Compound & Symmetry & Theory & Atomic volume [Å³ per atom] \\
\hline
Hg$_{3}$MoSe$_{2}$F$_{6}$ & P-1 & r2SCAN+U & 18.9 \\
Rb$_{2}$CaCu$_{2}$Cl$_{6}$ & C2/m & r2SCAN+rVV10 & 27.0 \\
Sc(SH)S & Cmc2$_{1}$ & r2SCAN+rVV10 & 19.8 \\
CaFeRhAs$_{2}$ & I-4m2 & r²SCAN & 18.0 \\